Computed values

α-GeTe (R3m), interstitial Co by r2SCAN+rVV10 -> Q_Bader(Co), q = +1 0.29 e, Q_Bader(Co), q = -1 -0.16 e
cubic zinc telluride, point defect Co_i by r2SCAN+rVV10 -> Q_Bader(Co), q = +1 0.45 e, Q_Bader(Co), q = 0 0.11 e, Q_Bader(Co), q = -2 -0.13 e
YAl3N4 (Cm), Co on Al's site, an ordered alloy, on the 2a site with 4 N neighbours at a mean 1.96 Å by r2SCAN -> Q_Bader(Co), q = +2 1.32 e, Q_Bader(Co), q = +1 1.31 e, Q_Bader(Co), q = 0 1.23 e, Q_Bader(Co), q = -1 1.02 e, Q_Bader(Co), q = -2 0.55 e
alpha-aluminum fluoride (R-3c, no. 167), point defect Co_Al by r2SCAN (remark: this charge state isn't settled) -> Q_Bader(Co), q = +2 2.09 e, Q_Bader(Co), q = +1 2.04 e